Crystal & Theory & Radiative decay lifetime [ns] \\
\hline
substitutional carbon–oxygen defect (C at B(0,0), B(1,1), N(-1,-1), N(0,0), N(1,1) and O at N(-1,0)) in hexagonal boron nitride strained by (+1.7, +1.7)% & r2SCAN ΔSCF energy and orbital transition dipole, with a fixed refractive index & 1.92 \\
OV⁰ in 3C-SiC with back C at (−1, −1, −1)% strain & ΔSCF r2SCAN with transition dipole from the orbitals & 25.0 \\